| Formula | Symmetry | Method | Result |
|---|---|---|---|
| hexagonal Mo2 S3 Se1 | P-6m2, hexagonal | r2SCAN | refractive index for light polarized perpendicular to the c axis 3.893; n (E ∥ c) 2.463 |
| monoclinic Cd1 Mg1 Se2 | Cm, monoclinic | r2SCAN | refractive index with the optical electric field at polar angle 61° from the z-axis and azimuthal angle 0° from the x-axis 2.267; refractive index with the optical electric field at polar angle 29° from the z-axis and azimuthal angle 180° from the x-axis 2.272; refractive index for light polarized along the b axis 2.282 |
| hexagonal As4 Ba3 P2 Sr3 | P-62m, hexagonal | r2SCAN and r2SCAN+rVV10 | refractive index for light polarized perpendicular to the c axis 2.496; n (E ∥ c) 2.983 |
| rhombohedral Bi2 S2 Te1 | R3m, rhombohedral | r2SCAN | refractive index for light polarized perpendicular to the c axis 4.160; n (E ∥ c) 3.221 |
| trigonal As1 Ca1 Mg2 Sb1 | P3m1, trigonal | r2SCAN | refractive index for light polarized perpendicular to the c axis 2.877; n (E ∥ c) 2.945 |
| tetragonal Mg1 S2 Zn1 | P-4m2, tetragonal | r2SCAN | refractive index for light polarized perpendicular to the c axis 2.139; n (E ∥ c) 2.109 |
| orthorhombic Ba2 In1 S5 Sb1 | Cmc2_1, orthorhombic | r2SCAN | refractive index for light polarized along the a axis 2.734; refractive index for light polarized along the b axis 2.439; n (E ∥ c) 2.438 |
| triclinic La1 N3 V1 | P1, triclinic | r2SCAN | refractive index with the optical electric field at polar angle 47° from the z-axis and azimuthal angle −107° from the x-axis 2.983; refractive index with the optical electric field at polar angle 66° from the z-axis and azimuthal angle 139° from the x-axis 3.241; refractive index with the optical electric field at polar angle 53° from the z-axis and azimuthal angle 30° from the x-axis 3.424 |